## gas-phase dissociative ionization e⁻ + BMe2(CH2tBu) → BMe2 + CH2tBu⁺ (rearranged) + 2 e⁻
PBE0-D3(BJ)//ωB97X-D3(BJ) results
remark: not checked against measurements
thermochemical threshold energy at 0 K: 10.50 eV

## gas-phase ion-pair formation e⁻ + BBr3(thf) → BBr2(thf)⁺ + Br⁻ + e⁻, thf: tetrahydrofuran
B2GP-PLYP-D3(BJ)//ωB97X-D3(BJ) results
remark: not checked against measurements
thermochemical threshold energy at 0 K: 5.79 eV

## e + GeF$_2$(NH$_2$) → F + GeF(NH$_2$)+ + 2e (dissociative ionization, gas phase)
PBE0-D3(BJ)//ωB97X-D3(BJ) results
remark: not checked against measurements
thermochemical threshold energy at 0 K: 12.70 eV

## gas-phase dissociative ionization e⁻ + Mo(cod)(CO) → Mo(CO)⁺ + cod + 2 e⁻, cod: 1,5-cyclooctadiene
r2SCAN-D4//ωB97X-D3(BJ) results
remark: not checked against measurements
thermochemical threshold energy at 0 K: 9.46 eV

## gas-phase dissociative ionization e⁻ + AuCl(CNMe) → AuCl⁺ + CNMe + 2 e⁻, CNMe: methyl isocyanide
r2SCAN-D4//ωB97X-D3(BJ) results
remark: not checked against measurements
thermochemical threshold energy at 0 K: 13.42 eV

## the gas-phase dissociative electron attachment e⁻ + TaCl5(NHMe2) → TaCl4(NHMe2) + Cl⁻
B2GP-PLYP-D3(BJ)//ωB97X-D3(BJ) results
remark: not checked against measurements
thermochemical threshold energy at 0 K: 0.28 eV

## the gas-phase dissociative ionization e⁻ + Re(O)H → ReO + H⁺ + 2 e⁻
PBE0-D3(BJ)//ωB97X-D3(BJ) results
remark: not checked against measurements; a ground state's spin is unsure; lacks the spin-orbit correction
thermochemical threshold energy at 0 K: 16.73 eV

## gas-phase ion-pair formation e⁻ + GaH3(thf) → GaH2(thf)⁺ + H⁻ + e⁻, thf: tetrahydrofuran
CCSD(T)//ωB97X-D3(BJ) results
remark: not checked against measurements
thermochemical threshold energy at 0 K: 8.05 eV